- Pt1 Te5 [P2/m], (100) slab, 10.2 Å thick film: DFT-HSE06 theoretical band gap 0.0 eV